DFT results

| compound | system | method | remark | substitutional incorporation energy (Ga source: gaseous GaH3 minus 3/2 H2, Si sink: crystalline Si) [eV] | segregation energy E_seg with respect to the same type of site at a depth of 5.0 Å (negative if this site is favoured) [eV] |
|---|---|---|---|---|---|
| one Ga atom filling a single Si vacancy in the uppermost plane of the Ni/Si-terminated NiSi (010) facet | lattice constants ordered b < a < c | BEEF-vdW on rescaled rev-vdW-DF2 geometries | the same calculation in rev-vdW-DF2 missed its lab check on pure metals | -1.65 | -0.59 |